Calculated properties

According to RPBE//r2SCAN+rVV10, the reaction Zr(dmae)2* + 2 F* → ZrF2(dmae)2(g) (dmae = 2-dimethylaminoethoxide) at the added Zr atom (originally bonded to 6 F) on β-ZrF4(100) with one added ZrF4 unit (1.54 nm² cell) (remark: not checked against measurements) has a desorption energy of the etch product of -0.11 eV.
According to RPBE//r2SCAN+rVV10, the reaction HfH2* + 2 F* → Hf vacancy + HfH2F2(g) at a top Hf atom (originally bonded to 6 F; already out on the surface, 6.3 Å from its lattice site) on m-HfO2(-111) fluorinated to 18.3 F per nm² (reconstructed surface, 1.31 nm² cell) (remark: not checked against measurements; includes a rearrangement of the surface; the surface has many rebuilt forms, and lower ones may exist; the surface is metastable, as it has a lower form) has a desorption energy of the etch product of -0.10 eV.